Calculated properties

[DFT-r2SCAN] ZnSnH6 [R-3]: density of states N(E) averaged over approximately EF ± 0.2 eV = 0.112 states/eV per atom
[optPBE-vdW] TiCu5As [P4/mmm] (remark: doubtful: it includes the strain energy of another functional's geometry): E_form = 0.12 eV/atom
[HSEsol] NbCoSe2 [P-4m2], +3.6% biaxial strain in the (001) plane, other dimensions held: calculated energy gap = 0.00 eV
[PET-OMat-S (machine-learned potential)] CsVI6 [F-43m]: lowest Γ-point phonon frequency excluding acoustic modes (imaginary reported as negative) = 13.72 cm⁻¹
[DFT-PBEsol] CaZnBiSb [I4/mmm], +0.5% biaxial strain in the (100) plane: volume = 25.6 Å³/atom
[DFT-PBEsol] Cs3NaSe4 [Immm], lattice parameters set to Cs3NaTe4 values: hole effective mass (harmonic mean over directions) = 1.547 m0
[DFT-PBEsol] Mg2VO3 [Immm]: bulk modulus = 175 GPa
[DFT-r2SCAN] RhNiCu2Al4 [Imma]: E_form = -0.59 eV/atom